- a free-standing (100) film of 8 cation layers cut from tetragonal (P42/nmc) HfO2, indexed on a 3.6 × 3.6 × 5.2 Å cell, with 5 H2O taken up on each face per 37 Å² cell: LDA on r2SCAN+rVV10 geometries (remark: not checked against measurements; it may have no barrier to the lower form; some molecules are loosely bound and turn easily; sensitive to the arrangement of H; only metastable) unsigned vacuum potential jump ΔV_vac between opposite faces 0.00 eV
- isolated slab with 6 metal-atom layers built from bulk ferroelectric Pca21 ZrO2 in the (100) orientation, polar axis [001], HCl-covered surfaces (2 HCl/26 Å² each): r2SCAN on r2SCAN+rVV10 geometries (remark: not checked against measurements; sensitive to the arrangement of H) unsigned vacuum potential jump ΔV_vac between opposite faces 0.00 eV
- a free-standing (010) film of 6 cation layers cut from monoclinic (P21/c) Hf0.5Zr0.5O2, Hf and Zr in alternate planes, with 1 NH3 taken up on each face per 27 Å² cell: HSE06 on r2SCAN+rVV10 geometries (remark: not checked against measurements; sensitive to the arrangement of H) unsigned vacuum potential jump ΔV_vac between opposite faces 0.05 eV, ionisation energy change ΔIE from the bare film (bulk band-edge reference, two-face average) -1.55 eV